According to r²SCAN+rVV10, La4FeBi2 (I4/mmm) has a mean Bader charge on lanthanum atoms of 1.15 e, a mean Bader charge on iron atoms of -1.21 e and a mean Bader charge on bismuth atoms of -1.71 e.
At the r²SCAN+rVV10 level, Cs2PbSnI6 (P4/mmm) shows a mean Bader charge on cesium atoms of 0.88 e, a mean Bader charge on lead atoms of 0.98 e, a mean Bader charge on tin atoms of 0.98 e and a mean Bader charge on iodine atoms of -0.62 e.